Simulation summary

Q: What does PW6B95-D3(BJ)//ωB97X-D3(BJ) give for the precursor complex in the gas-phase ligand metathesis of GaH₂(C₂H₅) with AlH₃ giving GaH₃ and AlH₂(C₂H₅) (multiplicity = 1) (remark: not checked against measurements)?
A: The ΔH_298 with respect to the isolated reactants is -132.5 kJ/mol.

Task: estimate the r2SCAN-D4//ωB97X-D3(BJ) result for the entrance-channel complex of the gas-phase AlH(CH₃)₂ + F → AlH(CH₂)(CH₃) + HF abstraction (doublet spin state) (remark: not checked against measurements).
Answer: ΔH_298 with respect to the isolated reactants -369.7 kJ/mol